Calculated properties

Compound; Symmetry; Theory; Remark; Result
tetragonal MnRhCu2; P4/mmm; r²SCAN; -; computed electronic band gap 0.00 eV
orthorhombic CaRh6In5; Cmmm; r²SCAN; -; bulk modulus 150 GPa
Ca2Ir3PdGe4; P-4m2; r²SCAN; -; "CIE L* 81; CIELAB a* 4; CIELAB yellow-blue coordinate b* 10; C* (CIELAB color) 10"
SrAgCrSe3; P21/m; r²SCAN + SOC; -; "magnetic anisotropy constant K 0.054 MJ/m³; magnetic anisotropy ΔE 0.046 meV per magnetic atom; spin-only saturation magnetization μ₀M_s 0.26 T"
monoclinic NiSnTe4; P2/m; r²SCAN+rVV10; -; "occupied Te 5s band center relative to the Fermi level -11.42 eV; per-atom electron population of the occupied Te(5p) states 4.2; occupied Te 5p band center relative to the Fermi level -3.11 eV"
FeNiRh4Ga2; P4/mmm; r²SCAN; -; "unscreened free-electron (Drude) plasma energy 4.32 eV; lowest principal unscreened plasma frequency 4.11 eV; lowest plasmon energy ħω_pl 17.03 eV; solar absorptivity of the opaque material 42 %; visible light transmission (VLT) through a 10 nm film 15 %; width of the hyperbolic region 0.00 eV"
rhombohedral Ba4CoI2O12; R-3m; r²SCAN; -; "modulus of the iodine nuclear quadrupole coupling e²Qq/h 20.7 MHz; highest zero-field quadrupole resonance frequency of the I nuclei 6.17 MHz"
orthorhombic Y3PdCu2; Cmmm; r²SCAN; -; "minimum yttrium–copper bond distance d_min 3.00 Å; minimum yttrium–palladium bond distance d_min 3.01 Å"
orthorhombic NaBaAs2; Pnma; r²SCAN+rVV10; -; "imaginary part of the interband dielectric function at 0.5 eV 2.5; imaginary part of the interband dielectric function at 0.75 eV 1.9; imaginary part of the interband dielectric function at 1 eV 1.9; imaginary part of the interband dielectric function at 1.25 eV 3.5; imaginary part of the interband dielectric function at 1.5 eV 3.4; imaginary part of the interband dielectric function at 2 eV 2.4"
cubic VMn2As; Fm-3m; r²SCAN; -; "reflectivity at 450 nm 57 %; reflectivity at 550 nm 58 %; reflectivity at 633 nm 60 %; reflectivity at 650 nm 60 %"
orthorhombic Y2Se2S; Cmcm; r²SCAN; -; "elastic stiffness constant C11 139 GPa; elastic stiffness constant C12 42.8 GPa; elastic stiffness constant C13 45.3 GPa; elastic stiffness constant C22 122 GPa; elastic stiffness constant C23 55.1 GPa; elastic stiffness constant C33 121 GPa"
cubic SrYPt4; F-43m; r²SCAN; -; "reflectance dip wavelength 490 nm; reflectance at the local minimum of the reflection spectrum 51 %"
monoclinic FrInP2S7; C2; HSE; -; "computed minimum direct band gap 3.15 eV; computed band gap with SOC 3.12 eV; computed lowest direct bandgap including spin-orbit interaction 3.14 eV"
trigonal FeGaRuO6; P-31c; HSE; -; computed electronic band gap 0.00 eV
hexagonal Y3RhIn2Al3; P-62m; r²SCAN; -; bulk modulus 84 GPa
GeSi2S6; C2/c; r²SCAN; -; splitting of the top two valence bands 0.35 eV
monoclinic CsRb2HgF6; P2_1/c; r²SCAN; -; "hole effective mass along b 20 m₀; hole effective mass along the a axis 24 m₀"
monoclinic NaMgPSO3·9H2O; P2_1; r²SCAN+rVV10; -; splitting of the top two valence bands 0.00 eV
RuRhSn4; I4/mcm; r²SCAN; -; "absorption cross section per unit volume of a small sphere in water from 400 to 700 nm 14 μm²/μm³; absorption cross section per unit volume of a small sphere in water from 700 to 1350 nm 6.2 μm²/μm³"
PbY2I2; P-3m1; r²SCAN+rVV10; -; "per-atom electron population of the occupied Pb(6s) states 1.5; centroid of the occupied Pb 6s PDOS (E_VBM = 0) -8.52 eV; per-atom electron population of the occupied Pb(6p) states 3.3; centroid of the occupied Pb 6p PDOS (E_VBM = 0) -1.42 eV; per-atom electron population of the occupied Y(4d) states 1.9; per-atom electron population of the occupied I(5p) states 5.3"
La3Cu4Au2; C2/m; r²SCAN; -; "Bader partial charge averaged over La sites 1.53 e; Bader partial charge averaged over Cu sites -0.53 e; Bader partial charge averaged over Au sites -1.23 e"
orthorhombic ZrPd6Al5; Cmmm; r²SCAN; -; "electric field gradient V_zz at Zr -2.08 ×10²¹ V/m²; asymmetry parameter η of the Zr EFG tensor 0.44; modulus of the zirconium nuclear quadrupole coupling e²Qq/h 8.84 MHz; highest zero-field quadrupole resonance frequency of the Zr nuclei 2.56 MHz"
RuCu4Zn5; Pmmm; r²SCAN; metallic, and in good metals electrons carry most of the heat; "ratio of bulk to shear moduli (K/G) 3.40; longitudinal sound velocity 4.75 km/s; transverse speed of sound 2.18 km/s; average speed of sound 2.46 km/s; Debye temperature T_D 314 K; minimum lattice thermal conductivity κ_min 0.93 W/mK"
Y2NpO6; P42/mnm; r²SCAN+U; -; net spin moment 0.00 μB per atom
SrCu(TeO3)2; C2/c; r²SCAN; -; bulk modulus 49 GPa
rhombohedral Y5S4; R-3m; r²SCAN; -; "worst-axis ρ_0λ 28.0 ×10⁻¹⁶ Ω m²; charge-current spin polarization P_j -16 %"
CaLa5Sn3; P63/mcm; r²SCAN; -; density of states at the Fermi level with spin-orbit coupling 0.57 per eV per atom
triclinic Mn3Sn(PO4)6; P1; r²SCAN+U; -; "⟨V_Bader⟩(Mn) 6.6 Å3; ⟨V_Bader⟩(Sn) 9.1 Å3; ⟨V_Bader⟩(P) 2.8 Å3; ⟨V_Bader⟩(O) 15.2 Å3"
orthorhombic La3Pd4Ge2Si2; Immm; r²SCAN; -; "imaginary part of the interband dielectric function at 0.5 eV 72; imaginary part of the interband dielectric function at 0.75 eV 45; imaginary part of the interband dielectric function at 1 eV 27; imaginary part of the interband dielectric function at 1.25 eV 19; imaginary part of the interband dielectric function at 1.5 eV 15; imaginary part of the interband dielectric function at 2 eV 8.5"
orthorhombic Sc2PtAl; Pmm2; r²SCAN; -; "minimum scandium–platinum bond distance d_min 2.76 Å; minimum scandium–aluminum bond distance d_min 2.83 Å"
hexagonal TiRhZn6; P-6m2; r²SCAN; -; "ε′(633 nm) 5.1; imaginary dielectric function ε_2(633 nm) 23"
VFe3As4; Pm; r²SCAN; -; site-resolved magnetic moment (V) 1.01 μB